Computed values

Q: What does HSE give for Cd on Ga's site next to interstitial Li in wurtzite GaN [P63mc] (charge +1, spin 1/2, about Cs symmetry, nucleus: Ga with 4 N at 1.92 to 2.00 Å and 1 Li at 2.41 Å, 5.25 Å from the atom with the most spin, mean of 2 alike) (remark: the isotropic part lacks core polarization)?
A: The ⁶⁹Ga principal hyperfine coupling constant (smallest in magnitude) is -16.5 MHz, the ⁶⁹Ga principal hyperfine coupling constant (second largest in magnitude) is -22.3 MHz and the ⁶⁹Ga principal hyperfine coupling constant (largest in magnitude) is -23.3 MHz.

Task: estimate the HSE result for Te on O's site in beta-Ga2O3 [C2/m] (charge +1, spin 1/2, on the O site with 3 Ga at a mean 1.91 Å, about Cs symmetry, nucleus: Ga with 5 O at 1.90 to 2.14 Å and 1 Te at 2.53 Å, 2.53 Å from the atom with the most spin, mean of 2 alike) (remark: this charge is never the stable one; the isotropic part lacks core polarization).
Answer: ⁶⁹Ga principal hyperfine coupling constant (smallest in magnitude) 18.0 MHz, ⁶⁹Ga principal hyperfine coupling constant (second largest in magnitude) 18.6 MHz and ⁶⁹Ga principal hyperfine coupling constant (largest in magnitude) 31.5 MHz